DFT results

ωB97X-D3(BJ) run on pre-reactive complex in the gas-phase reaction of MoOCl4 with SiH(OSiH3)3 to form MoO(Si(OSiH3)3)Cl3 and HCl, singlet; second reactant: a molecular model of a hydride; surface modeled: silica finished: r_H–Cl (bond formed during the reaction) = 2.87 Å, Mayer bond order of the new H–Cl bond made by the reaction = 0.00
ωB97X-D3(BJ) run on transition state of the gas-phase protolysis MoO2Cl2 + CH3CH(CH3)OH → MoO2(CH3CH(CH3)O)Cl + HCl, on the singlet surface finished: length of the forming H–Cl bond = 1.47 Å, H–Cl Mayer bond order (forming bond) = 0.61
ωB97X-D3(BJ) run on reactant-side complex in the gas-phase protolytic ligand exchange Al(CH3)2Cl + HN(CH3)2 → Al(N(CH3)2)(CH3)2 + HCl, S = 0 finished: r_H–Cl (bond formed during the reaction) = 3.00 Å, Mayer bond order of the new H–Cl bond made by the reaction = 0.00
ωB97X-V run on gas-phase silyl-transfer TS leading from the reactants WOCl4 and SiH4 to the products WO(SiH3)Cl3 and HCl, on the singlet surface finished: length of the forming H–Cl bond = 1.61 Å, H–Cl Mayer bond order (forming bond) = 0.38
ωB97X-D3(BJ) run on pre-reaction complex of the gas-phase protolysis WCl6 + N2H4 → W(NH2NH)Cl5 + HCl, S = 0 finished: r_H–Cl (bond formed during the reaction) = 2.32 Å, Mayer bond order of the new H–Cl bond made by the reaction = 0.03
ωB97X-D3(BJ) run on proton-transfer transition state of the gas-phase ligand exchange TiCl4 + HN(CH3)2 → Ti(N(CH3)2)Cl3 + HCl, on the singlet surface finished: length of the forming H–Cl bond = 1.43 Å, H–Cl Mayer bond order (forming bond) = 0.70
ωB97X-D3(BJ) run on the reactant complex of the gas-phase protolysis IrCl(CO)3 + HCOOH → Ir(HCOO)(CO)3 + HCl, singlet finished: r_H–Cl (bond formed during the reaction) = 2.21 Å, Mayer bond order of the new H–Cl bond made by the reaction = 0.11
ωB97X-D3(BJ) run on pre-reaction complex of the gas-phase protolysis MoO2Cl2 + N2H4 → MoO2(NH2NH)Cl + HCl, S = 0 finished: r_H–Cl (bond formed during the reaction) = 2.80 Å, Mayer bond order of the new H–Cl bond made by the reaction = 0.00
ωB97X-D3(BJ) run on pre-reaction complex of the gas-phase protolysis MoO2Cl2 + H2O2 → MoO2(OOH)Cl + HCl, S = 0 finished: r_H–Cl (bond formed during the reaction) = 2.75 Å, Mayer bond order of the new H–Cl bond made by the reaction = 0.00
ωB97X-D3(BJ) run on pre-reactive complex for the silylation reaction CuCl + SiHCl3 → Cu(SiCl3) + HCl in the gas phase, S = 0 finished: r_H–Cl (bond formed during the reaction) = 4.15 Å, Mayer bond order of the new H–Cl bond made by the reaction = 0.00
ωB97X-D3(BJ) run on the reactant complex of the gas-phase silylation RhCl(PF3)2 + SiH4 → Rh(SiH3)(PF3)2 + HCl, singlet finished: r_H–Cl (bond formed during the reaction) = 2.81 Å, Mayer bond order of the new H–Cl bond made by the reaction = 0.00
ωB97X-D3(BJ) run on the reactant complex of the gas-phase protolysis WCl5 + N2H4 → W(NH2NH)Cl4 + HCl, doublet finished: r_H–Cl (bond formed during the reaction) = 2.54 Å, Mayer bond order of the new H–Cl bond made by the reaction = 0.03
ωB97X-D3(BJ) run on TS for the gas-phase reaction of HfCl4 with HOSiH2OSiH2OH to give Hf(OSiH2OSiH2OH)Cl3 and HCl, singlet path; second reactant: a molecular model of a pair of neighbouring silanols; surface modeled: silica (remark: another of the model's groups binds in the highest saddle, which may lie too low) finished: length of the forming H–Cl bond = 1.40 Å, H–Cl Mayer bond order (forming bond) = 0.71
ωB97X-D3(BJ) run on the reactant complex of the gas-phase silylation MoCl4 + SiHCl3 → Mo(SiCl3)Cl3 + HCl, triplet finished: r_H–Cl (bond formed during the reaction) = 3.07 Å, Mayer bond order of the new H–Cl bond made by the reaction = 0.00
ωB97X-D3(BJ) run on pre-reaction complex of the gas-phase reaction SiCl3(CH2CH2CH3) + Si(OH)(OSiH3)3 → Si(OSiH3)3(OSiCl2(CH2CH2CH3)) + HCl, singlet; second reactant: a molecular model of a lone silanol; surface modeled: silica finished: r_H–Cl (bond formed during the reaction) = 2.60 Å, Mayer bond order of the new H–Cl bond made by the reaction = 0.04
ωB97X-D3(BJ) run on prereaction complex for HfCl4(g) + HOSiH2OSiH2OH(g) → Hf(OSiH2OSiH2OH)Cl3(g) + HCl(g), singlet; path: direct proton transfer from the second OH; second reactant: a molecular model of a pair of neighbouring silanols; surface modeled: silica finished: r_H–Cl (bond formed during the reaction) = 2.56 Å, Mayer bond order of the new H–Cl bond made by the reaction = 0.03, r_H–O (bond formed during the reaction) = 3.33 Å, Mayer bond order of the new H–O bond made by the reaction = 0.00
ωB97X-D3(BJ) run on pre-reaction complex of the gas-phase protolysis ZnCl2 + HCOOH → Zn(HCOO)Cl + HCl, S = 0 finished: r_H–Cl (bond formed during the reaction) = 2.04 Å, Mayer bond order of the new H–Cl bond made by the reaction = 0.17
ωB97X-D3(BJ) run on pre-reaction complex in the gas-phase reaction of MoCl5 with SiF(OH)(OSiH3)2 to give Mo(OSiF(OSiH3)2)Cl4 and HCl, doublet; second reactant: a molecular model of a silanol beside a fluoride; surface modeled: silica finished: r_H–Cl (bond formed during the reaction) = 2.78 Å, Mayer bond order of the new H–Cl bond made by the reaction = 0.00
ωB97X-D3(BJ) run on transition state of the gas-phase reaction HCl + Si(NH2)3 → H + SiCl(NH2)3, doublet path; second reactant: a molecular model of a K centre, which is a threefold Si with an unpaired electron; surface modeled: silicon nitride finished: breaking hydrogen–chlorine bond distance = 1.43 Å, Mayer bond order for the H-Cl bond being cleaved = 0.63, length of the forming Si–Cl bond = 2.50 Å, Si–Cl Mayer bond order (forming bond) = 0.57
ωB97X-D3(BJ) run on transition state of the gas-phase reaction HfCpCl3 + SiH3OH → Hf(OSiH3)CpCl2 + HCl, singlet path; second reactant: a molecular model of a lone silanol, in its smallest model; surface modeled: silica finished: length of the forming H–Cl bond = 1.39 Å, H–Cl Mayer bond order (forming bond) = 0.74
ωB97X-D3(BJ) run on the transition state of the gas-phase reaction SiCl(CH3)3 + SiF(OH)(OSiH3)2 → Si(CH3)3(OSiF(OSiH3)2) + HCl, singlet path; second reactant: a molecular model of a silanol beside a fluoride; surface modeled: silica finished: length of the forming H–Cl bond = 1.99 Å, H–Cl Mayer bond order (forming bond) = 0.17
ωB97X-D3(BJ) run on the transition state of the gas-phase protolysis NiCl2 + HCOOH → Ni(HCOO)Cl + HCl, triplet path finished: length of the forming H–Cl bond = 1.43 Å, H–Cl Mayer bond order (forming bond) = 0.66
ωB97X-D3(BJ) run on gas-phase protonolysis TS for MoO2Cl2 + HI → MoO2ClI + HCl, on the singlet surface finished: length of the forming H–Cl bond = 1.69 Å, H–Cl Mayer bond order (forming bond) = 0.31
ωB97X-D3(BJ) run on TS for the gas-phase reaction of HCl with Si(NH2)4 to give NH3 and SiCl(NH2)3, singlet path, step 2 of 2; second reactant: a molecular model of an amino group; surface modeled: silicon nitride finished: H–Cl separation for the bond that undergoes scission in the reaction = 2.16 Å, MBO(H–Cl) for the bond broken during the reaction = 0.14, Si–N separation for the bond that undergoes scission in the reaction = 1.90 Å, MBO(Si–N) for the bond broken during the reaction = 0.74, r_H–N (bond formed during the reaction) = 1.03 Å, Mayer bond order of the new H–N bond made by the reaction = 0.89
ωB97X-D3(BJ) run on transition state of the gas-phase silylation Co(tmeda)Cl2 + SiH4 → Co(tmeda)(SiH3)Cl + HCl, quartet path; tmeda: tetramethylethylenediamine finished: length of the forming H–Cl bond = 1.56 Å, H–Cl Mayer bond order (forming bond) = 0.42
ωB97X-D3(BJ) run on reactant complex of the gas-phase protolysis MoOCl4 + CH3CH(CH3)OH → MoO(CH3CH(CH3)O)Cl3 + HCl, S = 0 finished: r_H–Cl (bond formed during the reaction) = 2.77 Å, Mayer bond order of the new H–Cl bond made by the reaction = 0.00
ωB97X-D3(BJ) run on the transition state of the gas-phase protolysis InCl3 + HI → InCl2I + HCl, singlet path finished: length of the forming H–Cl bond = 1.73 Å, H–Cl Mayer bond order (forming bond) = 0.30
ωB97X-D3(BJ) run on gas-phase protonolysis TS for RhCl3 + HCOOH → Rh(HCOO)Cl2 + HCl, on the singlet surface finished: length of the forming H–Cl bond = 1.35 Å, H–Cl Mayer bond order (forming bond) = 0.79
ωB97X-D3(BJ) run on the transition state of the gas-phase protolysis BCl3 + CH3CH(CH3)OH → BCl2OCH(CH3)2 + HCl, singlet path finished: length of the forming H–Cl bond = 1.56 Å, H–Cl Mayer bond order (forming bond) = 0.54
ωB97X-D3(BJ) run on reactant-side complex in the gas-phase protolytic ligand exchange AlCl3 + CH3CH(CH3)OH → Al(CH3CH(CH3)O)Cl2 + HCl, S = 0 finished: r_H–Cl (bond formed during the reaction) = 2.96 Å, Mayer bond order of the new H–Cl bond made by the reaction = 0.00
ωB97X-D3(BJ) run on the reactant complex of the gas-phase reaction WCl5 + Si(OH)2(OSiH3)2 → W(OSi(OH)(OSiH3)2)Cl4 + HCl, doublet; second reactant: a molecular model of a geminal silanol; surface modeled: silica finished: r_H–Cl (bond formed during the reaction) = 2.74 Å, Mayer bond order of the new H–Cl bond made by the reaction = 0.00
ωB97X-D3(BJ) run on transition state of the gas-phase reaction MoOCl4 + Si(OH)(OSiH3)3 → MoO(OSi(OSiH3)3)Cl3 + HCl, singlet path; second reactant: a molecular model of a lone silanol; surface modeled: silica finished: length of the forming H–Cl bond = 1.54 Å, H–Cl Mayer bond order (forming bond) = 0.54